When Cr_Ga in zinc-blende gallium arsenide (charge 0, spin 3/2, about C3v symmetry, nucleus: As with 4 Ga at 2.45 Å, 6.14 Å from the atom with the most spin, mean of 3 alike) is calculated with DD-PBE0 on HSE06 geometries, the ⁷⁵As NQCC is -3.60 MHz and the ∫(ρ↑ − ρ↓) dV over the atom's Voronoi cell is 0.003 electrons.